Calculated properties

When Bi3 S6 Sb1 [P21/m, No. 11] is calculated with a photovoltaic cell's simulation (drift-diffusion, with HSE06's gap and AMSET on r²SCAN's bands), the optical-to-electrical conversion efficiency under 450 nm laser irradiation is 23.7 %, the fill factor under 450 nm laser illumination is 80 %, the short-circuit current density J_sc normalized to laser irradiance at 450 nm is 362 mA/W and the V_oc under 450 nm laser irradiation is 0.82 V.